Simulation summary

- K2CaMgAs2 (space group P-4m2): HISS electron band mass 0.20 m₀
- Al3BN2P2 (space group Cm): optB88-vdW electron band mass 0.50 m₀